Calculated properties

monoclinic sodium antimony disulfide (#12)
functional: r²SCAN
remark: doubtful
hole effective mass m_h* harmonically averaged over directions: 1.068 m0

monoclinic Br6NaTa (#12), 2D sheet, 2L
functional: vdW-DF-cx
hole effective mass m_h* harmonically averaged over directions: 2.351 m0